First-principles data

one Ag atom on defect-free freestanding single-layer 1H-MoS$_2$; RPBE on r2SCAN+rVV10 geometries (remark: not checked against measurements); through-sheet diffusion barrier from where the atom lands: 7.00 eV
single Ta atom on freestanding 1H-MoTe$_2$ monolayer with one Te vacancy in the top Te layer; RPBE on r2SCAN+rVV10 geometries (remark: not checked against measurements; leaving the opening costs more); energy barrier for penetration through the sheet from above, measured from the landing site: 2.17 eV; permeation barrier through the sheet from the lower side, relative to the adsorption site where the atom lands: 2.29 eV
one Pd atom on free-standing monolayer graphene with a single C vacancy at 6% biaxial stretching; RPBE on r2SCAN+rVV10 geometries (remark: not checked against measurements; leaving the opening costs more); through-sheet diffusion barrier from where the atom lands: 1.37 eV
h-BN monolayer, free-standing, with a 21.8° tilt grain boundary of 5- and 7-membered rings with like-atom N-N bonds, and one Sn atom; r2SCAN+rVV10 (remark: not checked against measurements); energy barrier for penetration through the sheet from above, measured from the landing site: 4.04 eV; permeation barrier through the sheet from the lower side, relative to the adsorption site where the atom lands: 4.04 eV